Simulation summary

cyclic surface species cyclo[C(CH2CH3)(SiI2)CHCHCHCH] on the mixed cobalt/silicon-terminated CoSi2(110) face; rev-vdW-DF2 (remark: some starts fell apart, so it may be short-lived); minimum adsorbate–surface Si–Co distance 2.19 Å; minimum adsorbate–surface I–Si distance 3.03 Å; minimum adsorbate–surface C–Si distance 1.99 Å; minimum adsorbate–surface C–Co distance 2.06 Å; longest C-C bond length in the adsorbate 1.57 Å; C-Si bond length of the adsorbed species 1.90 Å
Si2H6 adsorbed on the mixed cobalt/silicon-terminated (100) face of CoSi already covered with 3.4 CH2CHCH2 species per square nanometer, 1.17 nm² of surface per periodic cell; rev-vdW-DF2 (remark: the layer rearranges into a higher form than its reference, and a lower one may exist; an adsorbed state may be short-lived; it may split as it lands); minimum adsorbate–surface Si–Co distance 2.31 Å; shortest Si(adsorbate)–Si(surface) bond length 2.60 Å; minimum adsorbate–surface H–Co distance 1.51 Å; longest Si–H bond in the adsorbed species 1.76 Å; r(Si–Si) within the adsorbate 2.46 Å